Formula; Symmetry; System; Theory; Remark; Result
monoclinic ZrO2; -; substitutional silicon on the zirconium site adjacent to substitutional silicon on the zirconium site, -1 charge state, S = 1/2, symmetry close to C1; r2SCAN on HSE06 geometries; this charge is never the stable one; "total spin population on the O atoms 0.30 electrons; total spin population on the Si atoms 0.01 electrons; total spin population on the Zr atoms 0.68 electrons"
rutile TiO2; P4_2/mnm, No. 136; substitutional ruthenium on the titanium site, charge state +3, total spin 1/2, point group approx. Cs; r2SCAN on HSE06 geometries; -; "total spin population on the O atoms 0.24 electrons; total spin population on the Ru atoms 0.70 electrons; total spin population on the Ti atoms 0.06 electrons"
tetragonal SrTiO3; I4/mcm, No. 140; substitutional vanadium on the titanium site, spin-1 center in the -1 charge state, symmetry close to C1; HSE06; some of the distortion may be the host's own; "total spin population on the O atoms 0.11 electrons; total spin population on the Sr atoms 0.01 electrons; total spin population on the Ti atoms 0.14 electrons; total spin population on the V atoms 1.75 electrons"
rutile SnO2; -; substitutional zinc on the tin site, charge state +1, total spin 3/2, point group approx. Cs; PBEsol on HSE06 geometries; "a lower, rearranged state exists; not a gapped ground state in this method"; "total spin population on the O atoms 3.01 electrons; total spin population on the Sn atoms -0.06 electrons; total spin population on the Zn atoms 0.06 electrons"
wurtzite ZnO; P63mc; Re on Zn's site, charge +2, spin 3/2, about Cs symmetry; HSE06; -; "total spin population on the O atoms 0.65 electrons; total spin population on the Re atoms 2.25 electrons; total spin population on the Zn atoms 0.10 electrons"